When H-decorated O vacancy near the interface of amorphous Al2O3 on amorphous SiO2 (z = 2.1 Å into amorphous Al2O3, with z = 0 at interface 1) is calculated with HISS (remark: one site in one model; a metastable level in HSE06; the defect moves or rebonds away from this site; includes a wider rearrangement of the stack; the same calculation in HSE06 missed its lab check), the (0/-1) charge transition level above the VBM of amorphous Al2O3 is 4.33 eV.
When an As vacancy near the interface of Al2O3 on As-terminated In0.5Ga0.5As(001) (interface 1 (Al2O3 on the upper As-terminated (001) face of In0.5Ga0.5As), 3.8 Å into In0.5Ga0.5As, bonded to 2 Ga + 2 In) is calculated with hybrid DFT (HSE06) (remark: one site in one model; one charge is only metastable; includes a wider rearrangement of the stack; this method missed its lab check), the (+2/+1) charge transition level above the VBM of amorphous Al2O3 is 3.37 eV, the thermodynamic transition level (+2/+1), energy below the conduction band minimum of amorphous Al2O3 is 2.07 eV, the defect transition level (+1/0) above EV of In0.5Ga0.5As is 0.59 eV, the (+1/0) charge transition level below the CBM of In0.5Ga0.5As is -0.07 eV, the (+1/0) charge transition level above the VBM of amorphous Al2O3 is 4.66 eV and the thermodynamic transition level (+1/0), energy below the conduction band minimum of amorphous Al2O3 is 0.78 eV.
When O-site N near the a-Al2O3/a-InGaZnO4 interface (a-Al2O3 side, 1.4 Å from interface 2, site with 3 Al nearest neighbors) is calculated with hybrid DFT (HSE06) (remark: one site in one model; includes a wider rearrangement of the stack; not converged with the cell's size; an unsure charge correction; this method missed its lab check), the (+4/0) charge transition level above the VBM of amorphous Al2O3 is 1.55 eV and the thermodynamic transition level (+4/0), energy below the conduction band minimum of amorphous Al2O3 is 3.88 eV.